RaMgBiSb [P4/nmm] by r2SCAN+rVV10 → magnetic moment 0.00 μB/atom